Simulation summary

one Li atom on free-standing monolayer h-BN with a four-atom hole (one B and its three neighbours) (where it lands) was studied in r2SCAN+rVV10 (remark: this method missed its lab check), where its distance of the atom from the monolayer mid-plane equals 0.02 Å. lone chromium adatom on suspended monolayer graphene with a single C vacancy whose 3 bordering atoms are all nitrogen substitutionals (adsorbed state, relaxed) was studied in r2SCAN+rVV10 (remark: this method missed its lab check), where its distance of the atom from the monolayer mid-plane equals 1.30 Å. Within r2SCAN+rVV10, one V atom on free-standing pristine monolayer 1H-WS2 (at the transition state for passing through) is found to have a distance of the atom from the monolayer mid-plane of 0.57 Å, a V Bader charge of 1.14 e, a Hirshfeld magnetic moment of V of 0.36 μB, a total spin magnetic moment of 1 μB, a minimum V–S separation of 2.21 Å and a minimum V–W separation of 2.29 Å. Within r2SCAN+rVV10, one Sb atom on free-standing graphene with a divacancy whose 4 rim atoms are replaced by O (where it lands) (remark: this method missed its lab check) is found to have a distance of the atom from the monolayer mid-plane of 3.18 Å. Within r2SCAN+rVV10, Pt adatom on free-standing single-layer hexagonal BN with a four-atom vacancy (one N plus its three nearest neighbours) and 6 O-substituted rim atoms (adsorbed state, relaxed) (remark: this method missed its lab check) is found to have a distance of the atom from the monolayer mid-plane of 1.91 Å. Within r2SCAN+rVV10, one Pt atom on free-standing graphene with a divacancy whose 4 rim atoms are replaced by O (at the transition state for passing through) is found to have a distance of the atom from the monolayer mid-plane of 1.13 Å, a Pt Bader charge of 0.54 e, a minimum Pt–C separation of 1.91 Å, a minimum Pt–O separation of 1.94 Å and a sheet distortion energy (E<sub>dist</sub>) of 7.83 eV. Within r2SCAN+rVV10, one Sc atom on free-standing monolayer h-BN with a V_B + 3 O complex (single B vacancy, 3 rim atoms replaced by O) (adsorbed state, relaxed) (remark: this method missed its lab check) is found to have a distance of the atom from the monolayer mid-plane of 1.10 Å. Within r2SCAN+rVV10, an Hf atom adsorbed on free-standing defective graphene with a tetravacancy, one C and its first-neighbour shell being absent (activated state for permeation through the membrane) is found to have a distance of the atom from the monolayer mid-plane of 0.15 Å, a Hf Bader charge of 2.20 e, a Hirshfeld magnetic moment of Hf of 0.00 μB, a total spin magnetic moment of 0 μB, a minimum Hf–C separation of 2.28 Å and a sheet distortion energy (E<sub>dist</sub>) of 4.82 eV.